Task: estimate the GGA-PBEsol result for In3Al3PAs5 (Cm) (-4.5% uniaxial strain along [001], other dimensions held).
Answer: average electron effective mass 0.08 m_e

Task: estimate the r²SCAN result for Al3PAsSb (P3m1).
Answer: average electron effective mass 0.34 m_e

Q: What does PBE+D3(BJ) give for hexagonal In₂SSe (P6₃mc)?
A: The average electron effective mass is 0.11 m_e.

Task: estimate the GGA-PBE result for orthorhombic O₆Pb₂TiZr (Pmm2) ([001] axis strained by +2%, remaining dimensions unchanged) (remark: doubtful).
Answer: average electron effective mass 1.21 m_e